Computed values

Within AMSET without the carriers' screening of phonons (r2SCAN's bands fitted to HSE06's, with spin-orbit coupling), PbSnTe2 [R-3m, #166] is found to have a POP share of the total electron scattering rate at 600 K (pure crystal) of 97 %, a best-to-worst-axis S²σ ratio at 600 K from AMSET, at the electron concentration that maximizes the best-axis S²σ of 1.0, an AMSET-calculated best-axis power factor (PF) at 600 K, maximized over electron concentration of 20.9 μW/(cm K²), an electron conductivity σn at 600 K (10¹⁹ electrons/cm³, AMSET) of 650 S/cm and an electron mobility at n = 10¹⁹ cm⁻³ and 600 K (AMSET) of 385 cm2/V·s.
Within AMSET without the carriers' screening of phonons (r2SCAN's bands fitted to HSE06's, with spin-orbit coupling), Li2Tl2GeTe4 [Fmm2, #42] is found to have a POP share of the total electron scattering rate at 600 K (pure crystal) of 98 %, a best-to-worst-axis S²σ ratio at 600 K from AMSET, at the electron concentration that maximizes the best-axis S²σ of 1.5, an AMSET-calculated best-axis power factor (PF) at 600 K, maximized over electron concentration of 7.4 μW/(cm K²), an electron conductivity σn at 600 K (10¹⁹ electrons/cm³, AMSET) of 17 S/cm and an electron mobility at n = 10¹⁹ cm⁻³ and 600 K (AMSET) of 11 cm2/V·s.
Ba4In6O13 [Iba2] was studied in AMSET without the carriers' screening of phonons (r2SCAN's bands fitted to HSE06's, with spin-orbit coupling), where its POP share of the total electron scattering rate at 600 K (pure crystal) equals 99 %, its best-to-worst-axis S²σ ratio at 600 K from AMSET, at the electron concentration that maximizes the best-axis S²σ equals 1.4, its AMSET-calculated best-axis power factor (PF) at 600 K, maximized over electron concentration equals 1.7 μW/(cm K²), its electron conductivity σn at 600 K (10¹⁹ electrons/cm³, AMSET) equals 27 S/cm and its electron mobility at n = 10¹⁹ cm⁻³ and 600 K (AMSET) equals 17 cm2/V·s.
Within AMSET without the carriers' screening of phonons (r2SCAN's bands fitted to HSE06's, with spin-orbit coupling), Cu2GaBS4 [I-4] is found to have a POP share of the total electron scattering rate at 600 K (pure crystal) of 93 %, a best-to-worst-axis S²σ ratio at 600 K from AMSET, at the electron concentration that maximizes the best-axis S²σ of 1.2, an AMSET-calculated best-axis power factor (PF) at 600 K, maximized over electron concentration of 26.6 μW/(cm K²), an electron conductivity σn at 600 K (10¹⁹ electrons/cm³, AMSET) of 62 S/cm and an electron mobility at n = 10¹⁹ cm⁻³ and 600 K (AMSET) of 39 cm2/V·s.